{"formula": "a free-standing (112) film of 5 cation layers cut from tetragonal (P42/nmc) ZrO2", "case": "indexed on a 3.6 × 3.6 × 5.2 Å cell, bare, held to its symmetry", "xc": "one-shot HSE06 on r2SCAN+rVV10 orbitals and geometries", "remark": "not checked against measurements; keeps its phase only while its symmetry is held; the k-mesh can miss a band edge", "electron affinity from the bulk CBM, averaged over both surfaces [eV]": 1.47}
{"formula": "freestanding HfO2 membrane with (100) faces and 6 cation layers, derived from the cubic Fm-3m polymorph", "case": "bare surfaces, constrained to its original symmetry", "xc": "HSE06 on r2SCAN+rVV10 geometries", "remark": "not checked against measurements; keeps its phase only while its symmetry is held; the k-mesh can miss a band edge", "electron affinity from the bulk CBM, averaged over both surfaces [eV]": 3.53}
{"formula": "slab model of the monoclinic Hf0.5Zr0.5O2 (-111) surface (P21/c, free-standing, 5 cation layers)", "case": "alternating Hf and Zr planes, 2×1 supercell, clean surfaces", "xc": "one-shot HSE06 on r2SCAN+rVV10 orbitals and geometries", "remark": "not checked against measurements; the k-mesh can miss a band edge", "electron affinity from the bulk CBM, averaged over both surfaces [eV]": 2.50}
{"formula": "substrate-free film of 3 cation layers cut parallel to (11-20) from a wurtzite-type GaN crystal (P63mc)", "case": "no adsorbates", "xc": "r2SCAN+rVV10", "remark": "not checked against measurements; the k-mesh can miss a band edge", "electron affinity from the bulk CBM, averaged over both surfaces [eV]": 3.57}
{"formula": "suspended 8-cation-layer-thick TiO2 membrane cut parallel to the (100) plane of anatase (I41/amd)", "case": "(2×1) surface cell of 72 Å², 10 H2O adsorbed per side", "xc": "one-shot HSE06 on r2SCAN+rVV10 orbitals and geometries", "remark": "not checked against measurements; some molecules are loosely bound and turn easily; sensitive to the arrangement of H; one-shot gaps come out too wide in this compound; the k-mesh can miss a band edge", "depth of the conduction band minimum below the vacuum level, averaged over both faces [eV]": 2.83, "calculated electronic band gap (counting any surface states) [eV]": 4.27}